Formula & Symmetry & Case & Method & Remark & Configurational energy relative to the ordered Cm structure containing 71% unlike pairs [meV per atom] \\
\hline
CuGeSiP$_{3}$ & Cc & - & DFT-PBEsol & - & -5.192 \\
AgZnAlSe$_{3}$ & Cm & Cm site ordering, fraction of unlike pairs = 57% & GAM & doubtful: it includes the strain energy of another functional's geometry & 10.11 \\